In₇PAs₄Sb₂ in R3m, neutral indium vacancy (site 7 of 7), 42-atom cell by HSE06 (remark: doubtful: the moment doesn't fit the electron count, so bands are partly filled on this k-mesh) → calculated largest E_g near the Fermi energy 0.336 eV, calculated energy separation between the highest filled and lowest empty states 0.000 eV, total magnetic moment per cell 2 μ_B, largest single-site spin moment (m_max) 0.548 μ_B
FrNa2SbS4 in I-42m, Si substituting for Sb, 1 in 4 by r2SCAN → calculated largest E_g near the Fermi energy 2.308 eV, calculated energy separation between the highest filled and lowest empty states 0.000 eV
tetragonal TiSrO₃, ruthenium-for-titanium substitution, 1 in 8 by optB88-vdW → total magnetic moment per cell 2.001 μ_B, largest single-site spin moment (m_max) 1.339 μ_B
Cu3HgCo4S8 in R-3m by r2SCAN → mean atomic volume 16.6 Å³/atom